Computed values

| formula | symmetry | case | theory | remark | net spin within the atom's Voronoi cell [electrons] |
|---|---|---|---|---|---|
| alpha-quartz SiO2 | P3221 | B on Si's site next to P on Si's site, charge -1, spin 1/2, about C1 symmetry, nucleus: Si with 4 O at 1.60 to 1.63 Å, 3.13 Å from the atom with the most spin | DD-PBE0 on HSE06 geometries | this charge is never the stable one | 0.008 |